{"formula": "SrCoO6Cl", "sg": "P312, trigonal", "xc": "LDA+U", "elastic modulus C13 [GPa]": 71.95, "elastic modulus C33 [GPa]": 184.2, "elastic modulus C44 [GPa]": 55.50, "νH": 0.295, "longitudinal acoustic velocity (polycrystalline average) [km s⁻¹]": 6.964, "transverse elastic wave velocity in the polycrystal [km s⁻¹]": 3.755}
{"formula": "CrB-type YGe", "xc": "r2SCAN+D3(BJ)+SOC", "average volume per atom [Å³/atom]": 22.4}
{"formula": "SrAlB2O6", "sg": "R-3", "xc": "r2SCAN", "remark": "without LO-TO splitting", "top zone-centre optical mode [cm⁻¹]": 1257}
{"formula": "ScNbO4", "sg": "C2/m", "xc": "PET-OMAD-S (machine-learned potential)", "Debye temperature derived from elastic moduli [K]": 488.3}
{"formula": "TaMo2", "sg": "Cmme", "xc": "OFR2", "remark": "doubtful: it includes the strain energy of another functional's geometry", "enthalpy of formation [eV atom⁻¹]": -0.05}
{"formula": "Ni2PtTe6", "sg": "R-3, rhombohedral", "xc": "PET-OMAD-S (machine-learned potential)", "polycrystalline shear modulus in the Voigt-Reuss-Hill approximation [GPa]": 19.39, "VRH-averaged elastic modulus E [GPa]": 52.55, "highest phonon frequency at q = 0 for the cell used in the calculation [cm⁻¹]": 224.0, "ΔH_mix relative to PtTe2 (P-3m1) and NiTe2 (P-3m1) [meV/atom]": 7.145, "νH": 0.355, "longitudinal acoustic velocity (polycrystalline average) [km s⁻¹]": 3.139}
{"formula": "Sc4TiN4", "sg": "I4/m", "xc": "OFR2", "computed band gap [eV]": 0.00}
{"formula": "Ta2NbAsN2", "sg": "Amm2", "xc": "r2SCAN+D3(BJ)", "near-Fermi-level density of states (DOS, window half-width ≈ 0.2 eV) [states/eV per atom]": 0.066}
{"formula": "HfV2Mo3", "sg": "Cmmm, orthorhombic", "xc": "LDA", "near-Fermi-level density of states (DOS, window half-width ≈ 0.2 eV) [states/eV per atom]": 1.018}
{"formula": "VIrGa", "sg": "I4mm, tetragonal", "xc": "HSE06", "average volume per atom [Å³/atom]": 13.7}
{"formula": "Au2Al2S2TeSe", "sg": "P1, triclinic", "xc": "PBEsol", "lowest optical-branch frequency at the BZ center (negative for an imaginary mode) [cm⁻¹]": 36.35, "mean clamped-ion dielectric constant": 8.355, "zero-frequency electronic refractive index (directional average)": 2.890}
{"formula": "CaRhSi", "sg": "P4/nmm, tetragonal", "xc": "r2SCAN", "unit-cell parameter a [angstrom]": 4.112, "c-axis lattice parameter [angstrom]": 6.928, "ρ [g/cm^3]": 4.849, "mean nearest-neighbor separation [angstrom]": 2.637}
{"formula": "PbGe7", "sg": "I-42m, tetragonal", "xc": "BEEF-vdW", "near-Fermi-level density of states (DOS, window half-width ≈ 0.2 eV) [states/eV per atom]": 0.077}
{"formula": "SnWMoSe6", "sg": "Cm", "case": "on the lattice of SnWMoS6", "xc": "r2SCAN+rVV10", "mean nearest-neighbor separation [angstrom]": 2.532, "Se-site bond distance averaged over the first neighbor shell [angstrom]": 2.558}
{"formula": "LaYV2O8", "sg": "I-4m2, tetragonal", "xc": "r2SCAN", "average volume per atom [Å³/atom]": 14.2}
{"formula": "CuZn6", "sg": "Fm-3m", "xc": "rSCAN", "near-Fermi-level density of states (DOS, window half-width ≈ 0.2 eV) [states/eV per atom]": 0.296}
{"formula": "TaSi4C5", "sg": "P3m1", "xc": "LDA", "average volume per atom [Å³/atom]": 10.9}
{"formula": "CsRbAu2Br2F4", "sg": "Cm, monoclinic", "xc": "r2SCAN", "remark": "doubtful: it relaxed to a cell whose proportions differ from the given one's by over 8%", "incompressibility [GPa]": 11}
{"formula": "Y2NBi", "sg": "P4/nmm, tetragonal", "case": "+1% biaxial strain in the (110) plane", "xc": "HSE12+SOC", "average volume per atom [Å³/atom]": 23.6}
{"formula": "CsLiMnTe2", "sg": "I-4m2", "case": "+1.6% biaxial strain in the (001) plane", "xc": "r2SCAN", "remark": "not the ground state", "average volume per atom [Å³/atom]": 33.7}
{"formula": "Cs3K2AgSb2", "sg": "R-3m, rhombohedral", "xc": "r2SCAN+D4", "εs": 11.8}
{"formula": "Ba2PtCu", "sg": "R3m", "xc": "r2SCAN", "room-temperature resistivity [μΩ cm]": 35.2}
{"formula": "Li2TaNbO6", "sg": "P1, triclinic", "xc": "MACE-MPA-0 (machine-learned potential)", "average volume per atom [Å³/atom]": 12.8}
{"formula": "BaSn2Te3", "sg": "C2/c", "xc": "DD-RSH-CAM", "computed Eg^dir [eV]": 1.666}